{"formula": "Ca/Hf co-doped BaTiO3 perovskite (2 Ca replacing Ba and 2 Hf replacing Ti per 8 f.u.)", "case": "disorder modeled by one quasirandom supercell at zero stress", "xc": "HSE06 on r²SCAN+rVV10 geometries", "remark": "not checked against measurements", "E_form from 0.75 perovskite-type BaTiO3 and 0.25 perovskite-type CaHfO3 [meV per formula unit]": 85.3}